Crystal & Space group & Theory & Result \\
\hline
triclinic C$_{13}$H$_{11}$NNiO$_6$ & P-1 & r2SCAN+rVV10 & average volume of nitrogen atoms by Bader partitioning 13.3 Å³; average volume of hydrogen atoms by Bader partitioning 4.7 Å³; average volume of nickel atoms by Bader partitioning 8.8 Å³; average volume of carbon atoms by Bader partitioning 9.3 Å³; average volume of oxygen atoms by Bader partitioning 15.7 Å³ \\
orthorhombic ordered PdGe$_{0.5}$Si$_{0.5}$ & Pmc2$_1$ & r²SCAN & interband ε$_2$ at 0.5 eV 49; interband ε$_2$ at 0.75 eV 29; interband ε$_2$ at 1 eV 22; interband ε$_2$ at 1.25 eV 17; interband ε$_2$ at 1.5 eV 18; interband ε$_2$ at 2 eV 20 \\
tetragonal Ag$_3$Cs$_4$F$_{10}$ & I4/mmm & r²SCAN & PDOS(E$_F$) of silver 4d orbitals per eV per atom of Ag 0.72; PDOS(E$_F$) of fluorine 2p orbitals per eV per atom of F 0.17 \\
monoclinic Mo$_2$NiP & C2/m & r²SCAN & closest Ni–P contact distance 2.18 angstrom; closest Mo–P contact distance 2.44 angstrom \\
orthorhombic MoO$_6$Ra$_2$Y & Immm & r2SCAN+U & energy above hull (E$_{hull}$) 0.0 meV per atom; density 7.94 g/cm^3; ΔE$_f$ with SOC -3.021 eV/atom \\
orthorhombic Mo$_5$TiV$_6$ & Cmmm & r²SCAN & closest V–Mo contact distance 2.62 angstrom; closest Ti–V contact distance 2.67 angstrom \\
tetragonal gadolinium chromate(V) & I4$_1$22 & HSE & theoretical minimum direct band gap 2.31 eV \\
monoclinic Bi$_2$Li$_8$O$_{10}$Pd & C2/m & HSE & theoretical band gap 2.57 eV \\
orthorhombic AsPRu & Pmn2$_1$ & r²SCAN & P 3p electron count per atom (filled states) 3.3; mean energy of the filled phosphorus 3p states measured from the valence band edge -3.62 eV \\
orthorhombic MnPd$_3$Zn & Cmcm & r²SCAN & plasma frequency 4.35 eV; v$_F$,rms 6.35 ×10⁵ m/s; resistivity–mean free path product (ρλ) 17.7 ×10⁻¹⁶ Ω m²; minimum plasma frequency 4.10 eV; maximum plasma frequency 4.76 eV; product of resistivity and electron mean free path along the most favourable axis 15.4 ×10⁻¹⁶ Ω m² \\
monoclinic Au$_2$La$_3$N & C2/c & r²SCAN & unscreened intraband plasma energy 1.96 eV; lowest principal unscreened plasma frequency 1.76 eV; lowest plasmon energy ħω_pl 10.98 eV; LSPR quality factor −ε′/ε″ (λ = 633 nm) 0.16; solar absorptance α$_s$ (opaque) 51 %; luminous transmittance of a 10 nm thick film 51 % \\
tetragonal Ga$_8$MnZr$_2$ & P4/mmm & r²SCAN & net magnetic moment μ 0.00 μB/atom \\